Simulation summary

Compound, Case, Functional, Remark, Result
aluminum interfacial diffusion at the coincidence-lattice interface of Mo(110) against Si3N4(0001) in its β phase, "matched at 15:2 surface cells, rotated by 19.5°, Si3N4 strained by 3.6% and 1.5%", RPBE, the same calculation in r2SCAN missed its lab check; an idealized interface, ΔE_sub of Al relative to the most stable Al state there 0.00 eV; ΔE(Al_Mo–V_Mo) vs. the lowest-energy Al configuration there 0.79 eV; ΔE of the Al interstitial or interstitialcy vs. the most stable Al configuration there 0.99 eV
Al diffusion along the Σ7 (21-30)[0001] symmetric tilt grain boundary in hcp Ru, -, DFT (PBEsol), the same calculation in r2SCAN missed its lab check, ΔE_sub of Al relative to the most stable Al state there 0.00 eV; ΔE(Al_Ru–V_Ru) vs. the lowest-energy Al configuration there 0.96 eV; ΔE of the Al interstitial or interstitialcy vs. the most stable Al configuration there 1.51 eV